Calculated properties

[DFT (r2SCAN)] ordered FrRb3Te0.5Se1.5 (space group #42): mean separation ⟨d⟩ between selenium and its 8 closest neighbors = 3.578 angstrom